## gas-phase dissociative ionization e⁻ + GeCl2(PMe3) → GeCl2⁺ + PMe3 + 2 e⁻
CCSD(T)//ωB97X-D3(BJ) results
remark: not checked against measurements
thermochemical threshold energy at 0 K: 11.26 eV

## HfO2/SiO2/strained-Si0.5Ge0.5(001) stack (Si in-plane lattice parameter), Si atom (bonded to 1 F at 1.61 Å, 2 Si at 2.37 to 2.44 Å and 1 Ge at 2.41 Å; bonded to the added F; 0.5 Å into the Si0.5Ge0.5 from the Si0.5Ge0.5/SiO2 interface at the channel's upper face) at a Si dangling bond (backed by two Si and one Ge) with added F (charge 0; 0.2 Å into the amorphous SiO2 from the Si0.5Ge0.5/SiO2 interface at the channel's upper face) in a stack
PBEsol ΔSCF on HSE06 geometries results
remark: atoms' shifts narrowly missed their lab check; one small model of the interface; the alloy is an ordered stand-in; the frozen core made Si's shifts 12% too large in test molecules
core-level Si 2p binding-energy shift (relative to the same atom without the defect): 0.91 eV
initial-state part of the Si 2p shift (relative to the same atom without the defect): 0.80 eV
final-state (screening) part of the Si 2p shift (relative to the same atom without the defect): 0.11 eV

## amorphous mixed oxide of indium, gallium and zinc in the atomic proportions 3:2:1, Zn atom (bonded to 5 O at 1.99 to 2.27 Å), defect-free, quenched sample 3
HSE06 on r²SCAN geometries results
remark: such values missed their lab check; a learned potential made the glass
quadrupole coupling C_Q of ⁶⁷Zn: 7.9 MHz

## Ge (Fd-3m) with S on 0.781% of the Ge sites (3.4×10²⁰ cm⁻³), periodic array of neutral dopants, at the undoped r2SCAN lattice, no spin-orbit coupling, conduction band edge taken at L
TASK on r²SCAN geometries results
remark: not checked against measurements; its carriers are neither clearly free nor bound
shift of the valence band edge on doping (aligned at the host's cores): -0.058 eV
spectral weight kept by the valence band edge: 97 %
share of the valence band edge on S: 0.8 %
shift of the conduction band edge on doping (aligned at the host's cores): -0.092 eV
spectral weight kept by the conduction band edge: 88 %
share of the conduction band edge on S: 1.6 %